Compound & Symmetry & Method & Remark & Total magnetic moment per atom [μB/atom] \\
\hline
Na2FeVO4 & P2/m & r2SCAN+U & the magnetic order is undecided & 0.00 \\